First-principles data

Within DFT-PBEsol, BaSrSb₄O₁₂ in #10 (+2.25% uniaxial strain along [100]) is found to have an electron effective mass m* of 0.40 m₀.

SnSi₆C₇ in #160 (-2.25% uniaxial strain along [0001], other dimensions held) was studied in DFT-PBEsol, where its direction-averaged hole mass mh (harmonic mean) equals 0.638 m₀, its energy relative to the unstrained structure equals 9.237 meV/atom and its uniaxial normal stress (compression negative) equals -11.93 GPa.

A 2D sheet of HfTe₅ (hafnium pentatelluride) was studied in LAK, where its work function Φ equals 4.23 eV.

In₃Cu₅O₄ in #5 (+2% biaxial strain in the (001) plane) was studied in DFT-PBEsol, where its cell volume per atom equals 16.2 Å³/atom.